At the DFT (r2SCAN) level, orthorhombic Ti2ReB3 in No. 63 shows an energy of formation of -0.87 eV per atom.

At the DFT-PBE level, orthorhombic ScFe2Ge2 in No. 57 shows an energy of formation of -0.46 eV per atom.

In the lab, MoCl3 (phase not stated) shows a formation enthalpy of -92.5 kcal/mol (298 K). According to r2SCANh, hexagonal MoCl3 in No. 193 has an energy of formation of -1.27 eV per atom.

At the r2SCAN+U level, monoclinic Sr2CuUO6 in No. 10 shows an energy of formation of -2.79 eV per atom.

At the PBE+U level, monoclinic NaCa2Fe2O5 in No. 5 shows an energy of formation of -2.25 eV per atom.

At the r2SCAN+rVV10 level, FeGe2I6 in C2/m shows an energy of formation of -0.24 eV per atom.

According to DFT (r2SCAN), Li2NiSb in F-43m has an energy of formation of -0.47 eV per atom.

At the r2SCAN+rVV10 level, orthorhombic Mg3I2Cl4 in No. 64 shows an energy of formation of -1.87 eV per atom.